| Compound | Space group | System | Functional | Remark | Isotropic hyperfine parameter a for ¹⁷O [MHz] | Anisotropic part b of the ¹⁷O hyperfine interaction (A∥ = a_iso + 2b) [MHz] | Oxygen-17 quadrupole coupling constant (QCC) [MHz] | Voronoi spin population of the atom [electrons] |
|---|---|---|---|---|---|---|---|---|
| baddeleyite-type hafnium dioxide | - | N_O-Sc_Hf pair, charge +1, spin 1/2, on the O site with 3 Hf at a mean 2.08 Å, about C1 symmetry, nucleus: O with 3 Hf at 2.05 to 2.11 Å, 2.72 Å from the atom with the most spin | DD-PBE0 on HSE06 geometries | - | -9.01 | -4.92 | -0.90 | 0.028 |
| α-Al2O3 | R-3c | F on O's site next to Mg on Al's site, charge -1, spin 1/2, about C1 symmetry, nucleus: O with 4 Al at 1.85 to 2.02 Å, 2.02 Å from the atom with the most spin | PBEsol on HSE06 geometries | this charge is never the stable one | -90.4 | -4.51 | 2.33 | 0.043 |